Calculated properties

Calculations on W diffusion along the coincidence interface of Ru(0001) with bcc Ta(110) (coincidence lattice with 6:5 surface cells, θ = 19.5°, ε(Ta) = 0.2%, -1.8%) with RPBE (remark: the same calculation in r2SCAN missed its lab check; an idealized interface; metastable, as the host can rebuild around the defect) yield an energy change on segregation from the lowest-energy site in bulk Ru (negative if energetically favourable) of -0.09 eV.

Calculations on Ge diffusion along the Σ7 (21-30)[0001] symmetric tilt grain boundary in hcp Ru with r2SCAN (remark: this method missed its lab check) yield an energy change on segregation from the lowest-energy site in bulk Ru (negative if energetically favourable) of -1.22 eV.